We ran r2SCAN+rVV10+SOC on a (10$\bar{1}$0)-oriented surface of ZnTi$_6$Te$_2$ (#189) (film 6.1 angstroms in thickness) (remark: doubtful: it includes the strain energy of another functional's geometry) and found that its surface formation energy is 1.55 J/m².

We ran PBEsol on a (110)-oriented surface of Heusler PbPd$_2$Sc (film 9.3 angstroms in thickness) and found that its surface formation energy is 1.08 J/m².